compound	space group	case	method	remark	calculated band-gap energy [eV]
K1 O6 Sc1 Sn2	#38	-	PBE	-	0.93
Hf1 O8 Sn3	#65	with the lattice vectors of HfTi3O8	PBE	-	2.74
Br1 H5 K2 Os1	#107	-	PBE	not the ground state	0.27
C6 Nb3 Ta2 Ti1	#6	-1.2% uniaxial strain parallel to [010]	LDA	-	0.00